DFT results

Task: estimate the r2SCAN+rVV10 result for O₄UZn in Imma, no. 74.
Answer: atomic volume 12.2 Å³/atom

Q: What does r2SCAN+D4 give for HfPtS₂Se₂ in R-3m, no. 166?
A: The ρ_calc is 7.12 g/cc.

Task: estimate the r2SCAN result for GeLi₈O₆ in Cm, no. 8.
Answer: formation energy per atom -2.04 eV atom⁻¹

Q: What does r2SCAN, for the best-conducting or the mean polarisation give for Zr2SnC MAX phase in P63/mmc?
A: The energy of the lowest-lying plasmon mode for the most conducting or the mean polarization is 16.25 eV.

Q: What does r2SCAN+rVV10 give for CdCl₂Cs₂I₂ in I4/mmm, no. 139 (gap: HSE06, wavelength: 589, thickness: 500)?
A: The theoretical Kane energy at the minimum direct band gap is 0.58 eV.

Task: estimate the r2SCAN result for Y₂Zn₁₇ in R-3m, no. 166.
Answer: ω_max(Γ) without LO-TO splitting 259 1/cm, lowest optic-mode frequency ω_opt,min 68 1/cm and ν(Y) for oscillation in unison with its own images 139 1/cm

Task: estimate the r2SCAN result for LuSbO4 in C2/c.
Answer: theoretical E_gap 2.80 eV

Task: estimate the r2SCAN, from the Fermi surface result for YNiBC in P4/nmm.
Answer: average plasma frequency ωp 3.37 eV

Task: estimate the HSE06 result for BaGa₁₂O₁₉ in P6₃mc, no. 186.
Answer: theoretical E_gap 4.11 eV

Q: What does DD-r2SCANH with spin-orbit coupling give for CsORb in R3m, no. 160?
A: The theoretical E_gap is 3.29 eV.

Q: What does r2SCAN+rVV10 give for PdInGaTe4 in I-4 (gap: own, wavelength: 589, thickness: 500)?
A: The theoretical absorption onset offset E_onset − Eg is 0.27 eV, the theoretical Kane energy at the minimum direct band gap is 1.18 eV, the variation of the optical absorption onset with polarisation is 0.10 eV, the α(589 nm) is 31.71 per μm and the theoretical maximum solar cell efficiency for a film 500 nm thick is 26.4 %.

Q: What does r2SCAN+rVV10 give for CN₂Zn in I-42d, no. 122?
A: The ρ_calc is 3.42 g/cc, the formation energy with respect to competing phases is -121 meV per atom and the cohesive energy per atom is 4.91 eV atom⁻¹.

Q: What does r2SCAN give for HgNa in Fd-3m, no. 227?
A: The bandwidth of hyperbolic dispersion is 0.00 eV, the chroma in the L*a*b* color space is 10, the lightness index L* is 83, the red–green coordinate a* is -10, the CIE 1976 colour parameter b* is -1 and the smallest principal plasma frequency ħω_p is 5.45 eV.

Q: What does HSE06 give for Cl₄SrZn in I4₁/a, no. 88?
A: The theoretical E_gap is 6.06 eV.

Task: estimate the r2SCAN result for IrReTi₂ in Fm-3m, no. 225.
Answer: magnetic moment 0.00 Bohr magnetons per atom

Q: What does r2SCAN give for Al₃CuMg₂ in P6₃/mmc, no. 194?
A: The flat-surface solar absorptance is 22 %, the −ε′/ε″ (250 nm) is 2.08, the reflectance R at λ = 250 nm is 75 % and the daylight transmittance at a film thickness of 10 nm is 13 %.